First-principles data

[HSE06 on r2SCAN geometries] underdense amorphous InGaZnO₄ of density 4.75 g/cm³, H atom (of a hydroxyl; nearest O at 0.972 and 2.28 Å; its O has Ga at 1.90 Å (which has 4 O), Zn at 2.07 Å (5 O), In at 2.52 Å (5 O)) at interstitial H (charge -1; as a hydroxyl; nearest metals Ga at 2.5 Å, Zn at 2.5 Å, Ga at 2.9 Å, Zn at 2.9 Å and Zn at 3.2 Å) (remark: such values missed their lab check, which had only other elements; a learned potential made the glass; metals trap two of the electrons, and in HSE06 such forms are almost never as stable as charge +1; includes a lasting rearrangement of the glass): C_Q(²H) = 0.280 MHz, η (EFG) = 0.05